Within ωB97M-V//ωB97X-D3(BJ), the gas-phase dissociation RuCpMe(CO)2⁻ → RuCp(CO)2⁻ + CH3 (remark: not checked against measurements) is found to have a dissociation energy at 0 K of 0.67 eV. Within ωB97M-V//ωB97X-D3(BJ), the gas-phase dissociation MoCp2F⁺ → MoCpF⁺ + Cp (remark: not checked against measurements) is found to have a dissociation energy at 0 K of 4.01 eV. Within ωB97M-V//ωB97X-D3(BJ), the gas-phase dissociation GeCl2(NCMe)⁺ → GeCl(NCMe)⁺ + Cl (NCMe: acetonitrile) (remark: not checked against measurements) is found to have a dissociation energy at 0 K of 1.60 eV. Within ωB97M-V//ωB97X-D3(BJ), the gas-phase dissociation RhCp(CO)(SMe2)⁺ → RhCp(SMe2)⁺ + CO (remark: not checked against measurements) is found to have a dissociation energy at 0 K of 1.61 eV. the Ru(CO)<sub>2</sub>⁻ + CO dissociation channel of gas-phase Ru(CO)<sub>3</sub>⁻ was studied in ωB97M-V//ωB97X-D3(BJ) (remark: not checked against measurements), where its dissociation energy at 0 K equals 1.93 eV. Within ωB97M-V//ωB97X-D3(BJ), bond cleavage in gaseous PFCl<sub>2</sub>⁻ yielding PCl<sub>2</sub>⁻ and a neutral F atom (remark: not checked against measurements) is found to have a dissociation energy at 0 K of 4.50 eV. Within ωB97M-V//ωB97X-D3(BJ), the gas-phase dissociation MoOF3⁺ → MoOF2⁺ + F (remark: not checked against measurements) is found to have a dissociation energy at 0 K of 4.98 eV. Within ωB97M-V//ωB97X-D3(BJ), the gas-phase dissociation nBuNH2⁺ → nPr + CH2NH2⁺ (parent molecule: butylamine) (remark: not checked against measurements) is found to have a dissociation energy at 0 K of 1.10 eV.